DFT results

When a surface Mo atom (bonded to H and 10 Mo; level with the adsorbate-free surface's top heavy atom; one of 4 alike) beside reacted C2H4 (split into C2H2 (on Mo) and 2 × H (on Mo)) on bare Mo(110) surface (at a coverage of 0.89/nm²) is calculated with RPBE ΔSCF on r2SCAN+rVV10 geometries (remark: other products may be lower), the Mo 3d5/2 BE (vs. EF, one-point calibration to experiment) is 227.70 eV and the Mo 3d5/2 core-level shift with respect to the substrate line is -0.20 eV.